First-principles data

BeGaAlTe4 (space group I-4), +0.8% biaxial strain in the (001) plane by PET-MAD-S 1.6+D3(BJ) (machine-learned potential) (remark: without LO-TO splitting) => maximum zone-center phonon frequency (no LO-TO splitting) 444 cm^-1
FeSi (space group Pm-3m), +2% biaxial strain in the (111) plane by WC (remark: doubtful) => avg. Fermi velocity vF 1.596 10⁵ m/s
MgSc2HfO6 (space group R3) by r2SCAN meta-GGA => isotropic shear modulus μ (Hill approximation) 85.28 GPa, E_Hill 220.1 GPa, elastic stiffness coefficient c11 315.2 GPa, elastic stiffness coefficient c12 145.8 GPa, elastic stiffness coefficient c13 103.7 GPa
GaAl2P2As (space group P3m1), at 2 GPa by DFT (PBEsol) => average volume per atom 20.7 Å^3/atom
Li2CuSn (space group F-43m) by WC => theoretical band gap 0.00 eV
Ac2SeSBr2 (space group P-4m2) by HSE06 hybrid DFT => theoretical band gap 3.82 eV
Sn2Pt2S3Se5 (space group Pm) by rVV10 => bulk modulus B0 38 GPa
Sr2PdPtAs2 (space group Pc) by DFT (PBEsol) => D(E) averaged from about 0.4 eV below to about 0.4 eV above EF 0.411 states/eV per atom
SrZn3In (space group I4mm) by DFT (PBEsol) => bulk modulus B0 54 GPa
Cd3ZnS2Te2 (space group P3m1), at 6 GPa by DFT (PBEsol) => average volume per atom 25.2 Å^3/atom
TaZr3C2N2 (space group Cmmm) by HSE06 hybrid DFT => formation enthalpy -1.38 eV atom⁻¹
TaVCo6 (space group Cmmm) by r2SCAN meta-GGA (remark: doubtful) => lowest Γ-point phonon frequency excluding acoustic modes (imaginary reported as negative) 91.87 cm^-1